First-principles data

We ran transition-state theory on rev-vdW-DF2//r2SCAN+rVV10 on bis(ethylcyclopentadienyl)ruthenium adsorbed on a full inhibitor layer of (dimethylamino)trimethylsilane (bound by SiMe3(NMe2) + H* → SiC3H9* + C2H7N; 2.8 per nm²) on native cobalt oxide, modelled as wurtzite CoO(0001) with 5.7 bridging OH/nm² (surface cell area 1.40 nm², p = 10 Pa) (remark: not checked against measurements; this method nearly closes the oxide's gap; with estimated vibrations) and found that its log10 of the equilibrium site occupancy (fraction of sites) by the intact molecule at 250 °C, neglecting reactions is -9.9. When Mo(CO)6 adsorbed on a full inhibitor layer of 2,2,6,6-tetramethyl-3,5-heptanedione (enol) (bound by Hthd → C11H19O2* + ½ H2; 1.3 per nm²) on pristine Mo(110) (surface cell area 1.54 nm², p = 10 Pa) is calculated with transition-state theory on r2SCAN+rVV10 (remark: not checked against measurements; it binds more strongly between the inhibitors; with estimated vibrations), the log10 of the equilibrium site occupancy (fraction of sites) by the intact molecule at 250 °C, neglecting reactions is -10.3. When MoCl5 adsorbed on a full inhibitor layer of (dimethylamino)trimethylsilane (bound by SiMe3(NMe2) + H* → SiC3H9* + C2H7N; 3.4 per nm²), less one molecule per cell, on OH/H-terminated Si(100)-(2×1) (one of each per dimer, all OH on the same side of the dimer row) (surface cell area 1.18 nm², p = 10 Pa) is calculated with transition-state theory on HSE06-D3(BJ)//r2SCAN+rVV10 (remark: not checked against measurements; an electron may have moved between the precursor and the surface; its electronic state is in doubt; with estimated vibrations), the log10 of the equilibrium site occupancy (fraction of sites) by the intact molecule at 400 °C, neglecting reactions is -4.8. When WF6 adsorbed on a full inhibitor layer of acetylacetone (enol) (bound by Hacac → C5H7O2* + ½ H2; 2.7 per nm²), less one molecule per cell, on bare W(110) (1.48 nm² cell, gas at 10 Pa) is calculated with transition-state theory on optB88-vdW//r2SCAN+rVV10 (remark: not checked against measurements; with estimated vibrations), the log10 of the equilibrium site occupancy (fraction of sites) by the intact molecule at 400 °C, neglecting reactions is 0.0. We ran transition-state theory on r2SCAN+rVV10 on (ethylcyclopentadienyl)(pyrrolyl)ruthenium adsorbed on a full inhibitor layer of butanethiol (bound by BuSH → C4H9S* + ½ H2; 6.1 per nm²) on bare Cu(111) (1.48 nm² cell, gas at 10 Pa) (remark: not checked against measurements; with estimated vibrations) and found that its log10 of the equilibrium site occupancy (fraction of sites) by the intact molecule at 250 °C, neglecting reactions is -11.1. We ran transition-state theory on rev-vdW-DF2//r2SCAN+rVV10 on tricarbonyl(trimethylenemethane)ruthenium adsorbed on a full inhibitor layer of 1-octanethiol (bound by OctSH → C8H17S* + ½ H2; 5.6 per nm²) on clean TiN(100) (surface cell area 1.78 nm², p = 10 Pa) (remark: not checked against measurements; with estimated vibrations) and found that its log10 of the equilibrium site occupancy (fraction of sites) by the intact molecule at 250 °C, neglecting reactions is -12.1. When bis(acetylacetonato)dioxomolybdenum adsorbed on a full inhibitor layer of (dimethylamino)trimethylsilane (bound by SiMe3(NMe2) + H* → SiC3H9* + C2H7N; 2.7 per nm²), less one molecule per cell, on amorphous Al<sub>2</sub>O<sub>3</sub> with 7.2 OH/nm² (surface cell area 1.11 nm², p = 10 Pa) is calculated with transition-state theory on rev-vdW-DF2//r2SCAN+rVV10 (remark: not checked against measurements; crowded by its periodic images; one patch of a glass that a learned potential made; the slab has a lower form; with estimated vibrations), the log10 of the equilibrium site occupancy (fraction of sites) by the intact molecule at 250 °C, neglecting reactions is -4.4. We ran transition-state theory on optB88-vdW//r2SCAN+rVV10 on dicarbonyl(methylcyclopentadienyl)(nitrosyl)molybdenum adsorbed on a full inhibitor layer of acetic acid (bound by AcOH + OH* → C2H3O2* + H2O; 3.4 per nm²) on amorphous SiO2 with 4.1 OH per nm² (1.45 nm² cell, gas at 10 Pa) (remark: not checked against measurements; one patch of a glass that a learned potential made; the slab has a lower form; with estimated vibrations) and found that its log10 of the equilibrium site occupancy (fraction of sites) by the intact molecule at 250 °C, neglecting reactions is -5.6. We ran transition-state theory on rev-vdW-DF2//r2SCAN+rVV10 on H2O adsorbed on a full inhibitor layer of octylphosphonic acid (bound by OctPO3H2 → PC8H18O3* + ½ H2; 5.7 per nm²) on pristine Ru(0001) (surface cell area 1.57 nm², p = 10 Pa) (remark: r2SCAN+rVV10 missed its lab check on layers' densities and losses; includes a rearrangement of the surface) and found that its log10 of the equilibrium site occupancy (fraction of sites) by the intact molecule at 250 °C, neglecting reactions is -3.9. We ran transition-state theory on optB88-vdW//r2SCAN+rVV10 on MoO2Cl2 adsorbed on a full inhibitor layer of acetic acid (bound by AcOH → C2H3O2* + ½ H2; 5.2 per nm²), less one molecule per cell, on bare c-TaN(100) (distorted) (surface cell area 1.54 nm², p = 10 Pa) (remark: not checked against measurements; its electronic state is in doubt; the ideal slab's distortion is peculiar to this cell; with estimated vibrations) and found that its log10 of the equilibrium site occupancy (fraction of sites) by the intact molecule at 400 °C, neglecting reactions is 0.0. We ran transition-state theory on ωB97M-V//r2SCAN+rVV10 on tetraisopropoxohafnium adsorbed on a full inhibitor layer of bis(dimethylamino)dimethylsilane (bound by SiMe2(NMe2)2 + H* → SiC4H12N* + C2H7N; 1.7 per nm²) on amorphous HfO<sub>2</sub> with 6.7 OH/nm² (surface cell area 1.19 nm², p = 10 Pa) (remark: not checked against measurements; crowded by its periodic images; one patch of a glass that a learned potential made; with estimated vibrations) and found that its log10 of the equilibrium site occupancy (fraction of sites) by the intact molecule at 250 °C, neglecting reactions is -5.9. When tetrakis(dimethylamido)hafnium adsorbed on a full inhibitor layer of benzoic acid (bound by PhCOOH + NH2* → C7H5O2* + NH3; 4.3 per nm²), less one molecule per cell, on amorphous Si<sub>3</sub>N<sub>4</sub> with surface densities of 4.3 NH<sub>2</sub> and 4.3 NH per nm² (surface cell area 1.16 nm², p = 10 Pa) is calculated with transition-state theory on r2SCAN+rVV10 (remark: not checked against measurements; one patch of a glass that a learned potential made; the slab has a lower form; with estimated vibrations), the log10 of the equilibrium site occupancy (fraction of sites) by the intact molecule at 250 °C, neglecting reactions is -9.1. When MoO2Cl2 adsorbed on a full inhibitor layer of trimethoxy(propyl)silane (bound by Si(nPr)(OMe)3 + H* → SiC5H13O2* + CH4O; 2.0 per nm²) on amorphous WO3 with 4.1 OH per nm² (a model of tungsten's native oxide) (1.46 nm² cell, gas at 10 Pa) is calculated with transition-state theory on rev-vdW-DF2//r2SCAN+rVV10 (remark: not checked against measurements; one patch of a glass that a learned potential made; with estimated vibrations), the log10 of the equilibrium site occupancy (fraction of sites) by the intact molecule at 400 °C, neglecting reactions is -10.0. We ran transition-state theory on ωB97M-V//r2SCAN+rVV10 on H2 adsorbed on amorphous Ta2O5 with 4.7 OH per nm², carrying the product of O-H* + Mo(NMe2)4 → O-Mo(NMe2)3* + HNMe2 (with further changes of bonds) (surface cell area 1.27 nm², p = 10 Pa) (remark: not checked against measurements; one patch of a glass that a learned potential made; the precursor's own reaction is doubtful; the slab has a lower form) and found that its log10 of the equilibrium site occupancy (fraction of sites) by the intact molecule at 250 °C, neglecting reactions is -7.7. When RuO4 adsorbed on Si<sub>0.5</sub>Ge<sub>0.5</sub>(100) with Si-OH and Ge-H on every dimer, zigzagging between the two sides of the row (surface cell area 1.22 nm², p = 10 Pa) is calculated with transition-state theory on r2SCAN+rVV10 (remark: not checked against measurements; a lower, reacted state exists; an electron probably moves on adsorption; one random arrangement of the alloy), the log10 of the equilibrium site occupancy (fraction of sites) by the intact molecule at 250 °C, neglecting reactions is -4.6.